{"compound": "rock-salt titanium monocarbide", "method": "r2SCAN meta-GGA", "density [g/cm³]": 4.91, "energy above competing phases [meV/atom]": -48, "cohesive energy [eV/atom]": 7.13, "states at Fermi level [per eV per atom]": 0.12, "experimental value": "density = 4.93 g/cm³ (face-centred cubic, 298 K), cohesive energy = 7.07 eV per atom (sum of elemental cohesive energies and formation heat)"}
{"compound": "Sr2Ge2Bi", "space_group": "Cmmm", "method": "anisotropic Eliashberg theory in PBEsol", "superconducting temperature by anisotropic Eliashberg theory [K]": 1.7}
{"compound": "Ir7Tc", "space_group": "Fm-3m", "method": "r2SCAN meta-GGA", "energy of formation [eV per atom]": -0.07}
{"compound": "caesium dimolybdate", "space_group": "P21/c", "method": "r2SCAN meta-GGA", "net moment [μB per atom]": 0.00}
{"compound": "Ag3RhLu5La", "space_group": "P4mm", "method": "r2SCAN meta-GGA", "density [g/cm³]": 10.11, "energy above competing phases [meV/atom]": 50, "cohesive energy [eV/atom]": 4.32, "states at Fermi level [per eV per atom]": 0.74}
{"compound": "hafnium(IV) selenide", "space_group": "R-3m", "method": "r²SCAN+D4", "density-of-states mass of the electrons [mₑ]": 1.50, "electrons' least distance to the next band, among the states near their edge [eV]": 2.57, "electron mass in the lightest direction [mₑ]": 0.35, "electron mass in the heaviest direction [mₑ]": 1.01, "electrons' distance to the next band at their edge [eV]": 2.83, "density-of-states mass of the holes [mₑ]": 0.99}
{"compound": "Ra2LuSbO6", "space_group": "Fm-3m", "method": "r²SCAN, averaged at 300 K", "mean hole mass [mₑ]": 2.89}
{"compound": "NBT", "space_group": "R3", "method": "HSE06 hybrid DFT", "energy of formation [eV per atom]": -2.49}
{"compound": "platinum(IV) oxide", "space_group": "C2/m", "method": "r2SCAN meta-GGA", "density [g/cm³]": 9.64, "energy above competing phases [meV/atom]": 42, "cohesive energy [eV/atom]": 4.37, "experimental value": "PtO2 (phase not stated): density = 10200 kg/m³ (298 K)"}
{"compound": "PtSeS", "space_group": "R3m", "method": "r²SCAN+rVV10", "density [g/cm³]": 8.01, "energy above competing phases [meV/atom]": 22, "cohesive energy [eV/atom]": 4.39}
{"compound": "IrRhRu4Li2", "space_group": "P3m1", "method": "r2SCAN meta-GGA", "energy of formation [eV per atom]": -0.03}
{"compound": "Sr6HgIn4", "space_group": "P4/mmm", "method": "DFT (PBE)", "energy of formation [eV per atom]": -0.40}
{"compound": "RhCoCu2O4", "space_group": "C2/m", "method": "r2SCAN meta-GGA", "static permittivity": 11.9}
{"compound": "tetragonal scheelite bismuth orthovanadate", "space_group": "I41/a", "method": "the Bethe-Salpeter equation (on r²SCAN's bands)", "binding energy of the lowest singlet exciton by the Bethe-Salpeter equation [eV]": 0.315, "height of the first bright exciton above the lowest singlet [meV]": 0.000, "total oscillator strength of the first bright exciton [per nm³]": 4.30, "best-polarised oscillator strength of the first bright exciton [per nm³]": 6.4, "height of the lowest singlet exciton above the lowest triplet [meV]": 54.6}
{"compound": "bismuth nickel manganese oxide", "space_group": "R3", "method": "r²SCAN+U", "holes' least distance to the next band, among the states near their edge [eV]": 0.15, "hole mass in the lightest direction [mₑ]": 2.27, "hole mass in the heaviest direction [mₑ]": 3.41, "holes' distance to the next band at their edge [eV]": 0.28}
{"compound": "potassium chloroplatinite", "space_group": "P4/mmm", "method": "r2SCAN meta-GGA", "density [g/cm³]": 3.38, "energy above competing phases [meV/atom]": -6, "cohesive energy [eV/atom]": 3.38, "experimental value": "density = 3.38 g/cm³ (tetragonal, 298 K)"}
{"compound": "TlIn2Cl3", "space_group": "Cmcm", "method": "r²SCAN+rVV10", "energy of formation [eV per atom]": -1.07}
{"compound": "Rh5Ra2B4", "space_group": "Fmmm", "method": "DFT (PBE)", "volume [Å³ per atom]": 15.7}
{"compound": "Tl2MgLi", "space_group": "Fm-3m", "system": "wavelength: 250, thickness: 10", "method": "DFT (PBEsol)", "least plasma energy over polarisations [eV]": 9.15, "ratio of the second-greatest to the greatest of the three principal plasma energies": 1, "reflectance at 250 nm [%]": 73, "plasmonic quality −ε1/ε2 at 250 nm": 2.17, "lightness L*": 96, "redness a*": -8}
{"compound": "Na3Bi4Sb", "space_group": "P4/mmm", "method": "r²SCAN+rVV10", "volume [Å³ per atom]": 29.0}
{"compound": "Pt2YbSr2", "space_group": "P-3m1", "method": "r2SCAN meta-GGA", "energy of formation [eV per atom]": -0.85}
{"compound": "LiSbS2", "space_group": "Fd-3m", "method": "r²SCAN, averaged at 300 K", "mean hole mass [mₑ]": 1.18}
{"compound": "ThZrP2", "space_group": "R-3m", "method": "anisotropic Eliashberg theory in PBEsol", "superconducting temperature by anisotropic Eliashberg theory [K]": 0.1}
{"compound": "GaGeSe", "space_group": "P-3m1", "method": "r²SCAN, averaged at 300 K", "mean hole mass [mₑ]": 0.42}